According to r2SCAN, an F-decorated O vacancy near the SiO2/Si(001) interface in model 3 (located in Si, interface 1 at a distance of 0.3 Å) (remark: one site in one model; shallow levels aren't counted) has a stable charge state at the Si VBM of 1 e and a charge state of lowest formation energy at the Si conduction band minimum of -1 e. According to HSE06 ΔSCF on r2SCAN+rVV10 geometries, a surface Ti atom (bonded to 5 O, and to O of the adsorbate; 1.3 Å below the adsorbate-free surface's top heavy atom; one of 2 alike) beside reacted acetic acid (split into C2H3O2 (on Ti) and H (on O)) on bare (110)-oriented surface of rutile-structured TiO2 (θ = 0.87 nm⁻²) (remark: other products may be lower; less sure, as electrons probably drifted into a level that the hole pulls down; less sure for a transition metal in a compound) has a Ti 2p3/2 core-level shift with respect to the substrate line of 0.25 eV. At the rev-vdW-DF2 level, a bilayer of boron phosphide on MoSSe (S-Mo-Se from the bottom) sliding from AbA Bc to AbA Ca stacking (stacking listed bottom to top, anions in uppercase, layers strained to a common in-plane lattice constant) (remark: not checked against measurements; sensitive to the choice of valence shells) shows an interlayer binding energy (in AbA Bc stacking) of 22.94 meV/Å². According to optB88-vdW//rev-vdW-DF2, the reaction Zr(N(CH3)2)3(Cp)* → Zr(N(CH3)2)2(Cp)* + N(CH3)2* on Al-terminated D023-ZrAl3(110) (remark: the same calculation in rev-vdW-DF2 missed its lab check) has an energy barrier for the surface reaction from the adsorbed initial state of 0.19 eV and an ETS − E(gas-phase reactant) of -1.54 eV. According to detailed balance with unit sticking on r2SCAN+rVV10//rev-vdW-DF2, iPr-dad adsorbed on Ni/Si-terminated NiSi(010) (axes b < a < c) (iPr-dad: 1,4-diisopropyl-1,4-diazabutadiene) (remark: the same calculation in rev-vdW-DF2 missed its lab check on binding energies) has a log10 of the rate constant for desorption in s⁻¹ at 200 °C of -19.2, a log10 of the rate constant for desorption in s⁻¹ at 300 °C of -12.4 and a log10 of the rate constant for desorption in s⁻¹ at 400 °C of -7.6. At the r2SCAN+rVV10 on rescaled rev-vdW-DF2 geometries level, a layer of atomic N on the Al-terminated NiAl(100) surface (10.6 N atoms/nm²) (remark: the same calculation in rev-vdW-DF2 missed its lab check on pure metals; the clean slab may be magnetic) shows a mean adsorption energy per N atom, N taken from gaseous NH3 minus 3/2 H2, negative if exothermic of -0.62 eV. At the r2SCAN+rVV10 level, a shorted FeCAP made of (001)-oriented Pca21 Hf0.5Zr0.5O2 and (111)-oriented, titanium-terminated TiN electrodes (8 cation planes thick, ordered alloy, rock-salt TiN strained to fit the film, abrupt single-domain model, polarization counted from cubic fluorite, with Ti in place of all the outermost cations at its top interface, at the top electrode) (remark: this method missed its lab check; sensitive to spin; electrons in the film probably pin an interface's barrier; includes any change in the interface's bonding) shows a ferroelectric modulation of the electron barrier height (polarisation away from minus towards the electrode) of 0.65 eV. According to r2SCAN+rVV10//rev-vdW-DF2, the reaction HfCp(NH)* + H* → Hf(NH)* + CpH* on Hf/N-terminated HfN(100) (remark: this method puts whole depositions too far uphill) has a surface reaction energy ΔE, each adsorbate in its own cell of 1.72 eV. According to transition-state theory on RPBE with r2SCAN+rVV10's prefactor, a lone Mn adatom on 1.5% biaxially compressed Pt(111) (remark: not checked against measurements; only a scale, as the barrier is under 3 kT) has a k_hop per path along the easiest direction (T = 400 °C) of 2.4e+11 s⁻¹. At the LAK on r2SCAN geometries level, a Ga atom (bonded to 4 O; 3.05 Å from the defect) at interstitial H (charge +1; as a hydroxyl; nearest metals Ga at 2.3 Å, Zn at 2.6 Å, Zn at 2.6 Å, Ga at 3.1 Å and Zn at 3.1 Å) in amorphous GaZnO_x (Ga/Zn = 2/1) (remark: such values missed their lab check; a learned potential made the glass) shows a ⁷¹Ga quadrupolar coupling constant C_Q of 12.1 MHz. At the BEEF-vdW on rescaled rev-vdW-DF2 geometries level, inward diffusion of H at the Mo(111) surface (the most weakly bound atom of an adsorbed layer of 9.7 H atoms/nm² (5 per cell), with the others left on the surface, from its most stable site up to 2.15 Å deep to that 2.15 to 4.3 Å deep) (remark: not checked against measurements) shows an overall activation barrier Ea (not ZPE-corrected) of 0.17 eV. According to HSE06 ΔSCF on r2SCAN+rVV10 geometries, an O atom (bonded to Mo) of intact adsorbed MoO2Cl2 on bare (100) face of diamond, reconstructed 2×1 with symmetric dimers (θ = 0.99 nm⁻²) (remark: not checked against measurements; partly dissociated, with a bond stretched by over 18%; less sure, as electrons probably drifted into a level that the hole pulls down) has an O 1s binding energy shift relative to O bonded to Mo in gas-phase MoO2Cl2 of -1.83 eV. At the RPBE level, F at the Σ17 (530)[001] symmetric tilt grain boundary in bcc W (one solute atom per 0.88 nm²) (remark: the same calculation in r2SCAN missed its lab check) shows a segregation energy at the most stable site, relative to a substitutional site in bulk W (negative = favorable segregation) of -2.79 eV. According to r2SCAN ΔSCF on r2SCAN+rVV10 geometries, a C atom (bonded to 2 H, C and Al, and to Ga of the surface) of intact adsorbed AlEt3 on clean GaN(10-10) (θ = 1.01 nm⁻²) (remark: its lab check passed, but had no case like this; at best metastable, as a reacted form is lower) has a C 1s binding energy (referenced to the vacuum level of the adsorbate-free surface, calibrated to one measured line) of 289.36 eV. According to r2SCAN, a Ga atom (bonded to 4 O; 3.98 Å from the defect) at an O vacancy (charge 0; the missing O was bonded to 2 In and 2 Ga; nearest metals Ga at 1.6 Å, In at 2.0 Å, In at 2.2 Å, Ga at 2.2 Å and Zn at 3.5 Å) in amorphous multicomponent oxide with In, Ga and Zn cations in a mole ratio of 2:3:1 (remark: not checked against measurements; a learned potential made the glass; with the core hole its sign may differ) has an initial-state Ga 1s core-level binding energy shift relative to the Ga average in the defect-free film of 0.07 eV and an initial-state Ga 1s core-level binding energy shift relative to the same atom in the defect-free structure of 0.01 eV. According to LAK on r2SCAN geometries, an O atom (bonded to 1 Ga and 2 Zn at 1.83 to 2.01 Å) in amorphous Ga-Zn oxide (Ga:Zn = 1:2) (defect-free, quenched sample 6) (remark: such values missed their lab check; a learned potential made the glass) has a C_Q (e²qQ/h) of ¹⁷O of 3.64 MHz.